First-principles data

We ran LDA on Hf₄InC₂Sb (P6̄m2, #187) and found that its DOS near E_F (about ±0.2 eV) is 0.331 states/eV per atom.
When NbMoN₂ (P6̄m2, #187) is calculated with r2SCAN, the second-order elastic constant C13 is 213.4 GPa, the second-order elastic constant C33 is 736.0 GPa, the second-order elastic constant C44 is 165.4 GPa, the polycrystalline Poisson's ratio ν (Hill average) is 0.263, the longitudinal sound speed in the polycrystalline material is 8.412 km/s and the transverse sound velocity v_t of the polycrystalline aggregate is 4.770 km/s.
We ran HSE06 on BaAl₂SnO₆ (R3̄, #148) and found that its density ρ is 4.767 g/cm³, its ⟨d_NN⟩ is 1.989 angstrom, its a is 5.095 angstrom, its unit-cell parameter c is 18.87 angstrom and its average Sn-site bond length (6 nearest neighbors) is 2.059 angstrom.
We ran SevenNet-l3i5+D3(BJ) (machine-learned potential) on Hf₄ZrS₉Se (P3m1, #156) (remark: without LO-TO splitting) and found that its highest phonon wavenumber at q = 0 (without LO–TO splitting) is 369 cm^-1.
We ran HSE06 on ScB₄P₅ (I4̄, #82) and found that its density ρ is 2.943 g/cm³, its ⟨d_NN⟩ is 2.035 angstrom, its a is 7.437 angstrom, its unit-cell parameter c is 4.960 angstrom and its avg. 1NN shell distance (P site) is 2.004 angstrom.
We ran PBEsol on Y₃Fe₂Co₆Ni (R3̄m, #166) and found that its average volume per atom is 14 Å3/atom.
We ran BEEF-vdW on Hf3TiTa4Si4 (Amm2) (-3% uniaxial strain along [010], other dimensions held) and found that its theoretical band gap is 0.0 eV.
When IrGa2O6 (Pnnm) is calculated with LDA, the DOS near E_F (about ±0.4 eV) is 0.465 states/eV per atom.
When Pt₃Mn₄ (R3, #146) is calculated with r2SCAN (remark: not the ground state), the average volume per atom is 15 Å3/atom.
When BaMoBiO₆ (P312, #149) is calculated with PBEsol, the average volume per atom is 16 Å3/atom.
When Os2PO5 (I41/amd) is calculated with TASK, the DOS near E_F (about ±0.4 eV) is 0.088 states/eV per atom.
When Ge₂ZrF₈ (C2/m, #12) (+1% [010] uniaxial strain, lateral dimensions fixed) is calculated with r2SCAN+rVV10 (remark: doubtful: differences from other cells or methods may come from unequal k-meshes, smearings or other settings), the electron effective mass is 1.84 m₀.